Calculations on the recoil ejection of P from the surface of pristine GaP(110) (T = 0 K, cell area A = 1.25 nm², E_recoil = 11.29 eV, outward and ⊥ surface, P bound to 4 substrate Ga atoms, height −2.13 Å relative to the topmost atom, single trajectory) with r2SCAN molecular dynamics yield a restoring force on P at 65.72 fs of 0.97 eV/Å, a restoring force on P at 77.92 fs of 1.93 eV/Å, a restoring force on P at 96.17 fs of 0.48 eV/Å, a restoring force on P at 115.81 fs of 0.16 eV/Å and a restoring force on P at 135.89 fs of 0.07 eV/Å. Calculations on a Zn atom (bonded to 4 O; 3.69 Å from the defect) at an O vacancy holding one H (charge -1; as H on metal; the missing O was bonded to 3 In; nearest metals In at 1.8 Å, In at 2.0 Å, In at 3.0 Å, In at 3.5 Å and Zn at 3.5 Å) in a-In-Zn-O (cation ratio In:Zn = 2:1) with LAK on r2SCAN geometries (remark: such values missed their lab check; a learned potential made the glass; it may ionize in a larger cell; metals trap two of the electrons, and in HSE06 such forms are almost never as stable as charge +1; includes a lasting rearrangement of the glass) yield an electric quadrupole interaction constant C_Q(⁶⁷Zn) of -29.5 MHz. With HSE06, we obtain for substitutional vanadium on the indium site in Al3InP4 (P-43m, no. 215) (atomically ordered alloy) (remark: this method missed its lab check on levels) a PL FWHM (300 K, hole capture, initial charge -1) of 0.26 eV. Calculations on Ni(CH2CHCH2)Cp adsorbed on Si-terminated NiSi2(111) precovered with 5.2 H per nm² (A = 1.15 nm²) with optB88-vdW//rev-vdW-DF2 (remark: the same calculation in rev-vdW-DF2 missed its lab check on clean surfaces) yield a formation energy relative to gaseous Ni(CH2CHCH2)Cp of -1.67 eV and a change in adsorption energy relative to the clean surface (positive = weaker binding) of 0.17 eV.